Computed values

| formula | space group | system | functional | remark | result |
|---|---|---|---|---|---|
| AlAs$_4$BGa$_2$ | R3m | - | DFT-PBEsol | - | bulk modulus K 79 GPa |
| Nb$_5$Ir$_4$Rh intermetallic | P4/mmm | - | DFT-r2SCAN | - | DOS within ~0.4 eV of E$_F$ 0.783 states/eV per atom |
| BaV2P4O14 | P-1 | Sn substituting for V, 1 in 4 | DFT-PBEsol | - | a 6.230 angstrom; b 6.294 angstrom; cell parameter along the c axis 7.909 angstrom; mean distance between the dopant and its 6 nearest neighbours 2.047 angstrom; relative variation of the volume per atom 1.644 % |
| Ge$_5$S$_3$SnTe$_3$ | P1 | aluminum dopant on a germanium site (site 3 of 5), 1 of 10 replaced | SOGGA | doubtful: it includes the strain energy of another functional's geometry | ΔE$_{sub}$ -0.4 eV |
| ordered ZnS$_{0.25}$Se$_{0.75}$ | P$\bar{4}$3m | neutral zinc self-interstitial, 32-atom supercell, elemental reference states | DFT-r2SCAN | - | formation energy 3.5 eV |
| In3NPSb | Cm | neutral Sb vacancy (site 1 of 2), 36-atom cell, from the pure elements | BEEF-vdW | doubtful: it includes the strain energy of another functional's geometry | formation energy -0.3 eV |
| tin germanide (SnGe$_2$) | I4$_1$/amd | (101) face, H-capped slab of thickness 8.2 Å | DFT-PBEsol | - | electron affinity 4.2 eV |
| Sn5As4P | I4/mmm | (100) surface, 8.0 Å film | HISS | doubtful | DOS within ~0.2 eV of E$_F$ 0.283 states/eV per atom |
| NiAu2 | I4/mmm | (110) surface, 10.0 Å film | DFT-PBEsol | - | surface energy 1.6 J/m² |
| Ge$_5$SnTe$_6$ | Pm | neutral germanium vacancy defect (site 3 of 3), 24-atom supercell, elemental reference states | r2SCAN+SOC | doubtful: it includes the strain energy of another functional's geometry | formation energy 0.4 eV |
| chalcopyrite P$_2$SnZn | - | silver dopant on a zinc site, 1 of 8 replaced | DFT-r2SCAN | - | a 5.645 angstrom; cell parameter along the c axis 11.40 angstrom; mean distance between the dopant and its 4 nearest neighbours 2.454 angstrom; relative variation of the volume per atom 0.611 % |
| strontium vanadium oxide (SrV$_2$O$_6$) | C2/m | silver dopant on a strontium site, 1 of 6 replaced | DFT-r2SCAN | - | total spin magnetic moment of the cell 1 μ_B; largest on-site spin moment 0.428 μ_B |